* corundum (aluminium oxide), silicon-oxygen pair (Si_{Al}–O_{i}), charge 0, spin 1/2, about C1 symmetry, nucleus: O with 3 Al at 1.83 to 1.94 Å and 1 O at 1.89 Å, 1.89 Å from the atom with the most spin: r2SCAN on HSE06 geometries (remark: this charge is never the stable one) quadrupole coupling eQVzz/h of ¹⁷O -4.72 MHz, net spin on the atom (in its Voronoi cell) 0.448 electrons
* HfSiO4 (I41/amd), Cu on Hf's site, charge 0, spin 3/2, about Cs symmetry, nucleus: O with 1 Si at 1.63 Å, 1 Cu at 1.98 Å and 1 Hf at 2.27 Å, 1.98 Å from the atom with the most spin: r2SCAN on HSE06 geometries (remark: a lower, rearranged state exists; the ground state is unsure) quadrupole coupling eQVzz/h of ¹⁷O 4.77 MHz, net spin on the atom (in its Voronoi cell) 0.132 electrons
* periclase (magnesia), nitrogen-titanium pair (N_{O}–Ti_{Mg}), charge 0, spin 1/2, about C4v symmetry, nucleus: O with 5 Mg at 2.12 to 2.14 Å and 1 Ti at 2.20 Å, 2.2 Å from the atom with the most spin: r2SCAN on HSE06 geometries quadrupole coupling eQVzz/h of ¹⁷O -0.13 MHz, net spin on the atom (in its Voronoi cell) -0.001 electrons
* monoclinic hafnium dioxide, niobium-on-hafnium substitution (Nb_{Hf}), charge 0, spin 1/2, about C1 symmetry, nucleus: O with 1 Nb at 2.00 Å and 2 Hf at 2.07 to 2.13 Å, 2.0 Å from the atom with the most spin: DD-PBE0 on HSE06 geometries (remark: the sign means little, as η is near 1) quadrupole coupling eQVzz/h of ¹⁷O 1.43 MHz